Calculated properties

| Formula | Case | Method | Remark | Result |
|---|---|---|---|---|
| α-cristobalite SiO2(101) with 4.9 single silanols per nm² | reaction La-O-H* + GaMe3 → La-O-GaMe2* + CH4 (next cycle's ligand exchange; following O-H* + LaCp3 → O-La(C5H5)2* + CpH and then O-La(C5H5)2* + H2O → O-La(C5H5)(OH)* + CpH and then O-La(C5H5)(OH)* + H2O → O-La(OH)2* + CpH; the grafted La is bonded to two O and two OH of the surface), 1.63 nm² cell | r2SCAN+rVV10 | the starting surface has a lower form | saddle-point distance R(H···C) of the bond formed in the reaction 1.42 Å; saddle-point distance R(Ga···O) of the bond formed in the reaction 1.94 Å; TS bond length of the scissile O-H bond 1.26 Å; TS bond length of the scissile Ga-C bond 2.22 Å; TS imaginary frequency (lower bound) 1356 cm^-1 |
| otherwise H-covered AlN(0001) | reaction H2O(g) + C2H5* → OH* + C2H6(g) (exchange with a surface group; the molecule's H atom bonds to the surface group's C atom, and the rest of the molecule stays on the surface) at a surface Al atom, H on three top atoms in four, a neighbouring Al bears H, 1.00 nm² cell | r2SCAN+rVV10 | the surface rearranged as it relaxed | saddle-point distance R(H···C) of the bond formed in the reaction 1.34 Å; TS bond length of the scissile O-H bond 1.36 Å; TS bond length of the scissile Al-C bond 2.20 Å; TS imaginary frequency (lower bound) 1109 cm^-1 |
| 4H-SiC(0001), with one OH on each top Si atom | reaction O-H* + AlMe3 → O-AlMe2* + CH4 (first ligand exchange), computational cell spanning 0.98 nm^2 | r2SCAN+rVV10 | on the hexagonally stacked one of this polytype's two terraces | saddle-point distance R(H···C) of the bond formed in the reaction 1.34 Å; saddle-point distance R(Al···O) of the bond formed in the reaction 2.94 Å; TS bond length of the scissile O-H bond 1.28 Å; TS bond length of the scissile Al-C bond 2.13 Å; TS imaginary frequency (lower bound) 933 cm^-1 |
| Si(100)-(2×1), with one H on each dimer atom | reaction Si-H* + Mn(EtCp)2 → Si-Mn(EtCp)* + EtCpH (ligand exchange on a hydrogen-ended surface), 1.18 nm² cell | r2SCAN+rVV10 | its electronic state is in doubt; the saddle covers only a later part of the step | TS distance between the H and C atoms that become bonded 1.39 Å; TS distance between the Mn and Si atoms that become bonded 2.40 Å; TS bond length of the Si–H bond that is cleaved 2.77 Å; TS bond length r(Mn–C), shortest of 5 bonds broken in the reaction 2.05 Å; TS bond length r(Mn–C), longest of 5 bonds broken in the reaction 2.47 Å; lower bound on the TS imaginary frequency 529 cm^-1 |
| OH/H-terminated GaAs(110), with one OH per surface Ga and one H per surface As | reaction O-H* + ZnEt2 → O-ZnEt* + C2H6 (first ligand exchange), 1.35 nm² simulation cell | r2SCAN+rVV10 | - | TS distance between the H and C atoms that become bonded 1.48 Å; TS distance between the Zn and O atoms that become bonded 2.14 Å; TS bond length of the O–H bond that is cleaved 1.20 Å; TS bond length of the Zn–C bond that is cleaved 2.20 Å; lower bound on the TS imaginary frequency 1143 cm^-1 |